Computed values

Compound & System & Method & Remark & Result \\
\hline
Cp adsorbed on Mo(110) & - & rev-vdW-DF2 & - & closest C(ads)–Mo(surf) contact 2.24 Å; longest intra-adsorbate C-C bond length 1.50 Å \\
In-doped wurtzite Al₀.₇₅Sc₀.₂₅N with In on 2.08% of cation sites & unstressed, disorder represented by a single Al₃₅Sc₁₂InN₄₈ quasirandom cell & r²SCAN+rVV10 & this method missed its lab check & kt2 (electromechanical coupling) 14.9 % \\
m-HfO₂ & Fe at an interstitial site (Feᵢ), charge +3, spin 3/2, about Ci symmetry, nucleus: O with 3 Hf at 2.07 to 2.08 Å, 3.63 Å from the atom with the most spin, mean of 2 alike & PBEsol on HSE06 geometries & the sign means little, as η is near 1 & ¹⁷O NQCC 0.59 MHz \\
a-TiO₂ with an OH site density of 4.1 sites/nm² & reaction O-H* + Hf(NMe2)4 → O-Hf(NMe2)3* + HNMe2 (Hf(NMe2)4 = tetrakis(dimethylamido)hafnium) at a full inhibitor layer of pyridine (bound by pyridine + H* → C5H6N*; 1.4 per nm²), less one molecule per cell,, 1.46 nm² of surface per supercell & r²SCAN+rVV10 & not checked against measurements; from a constrained structure, not a true saddle; one patch of a glass that a learned potential made & TS energy relative to separated reactants -2.27 eV; transition-state energy relative to the adsorbed state 0.04 eV; TS energy on the inhibited surface relative to that on the uninhibited surface, each at its best site -0.08 eV \\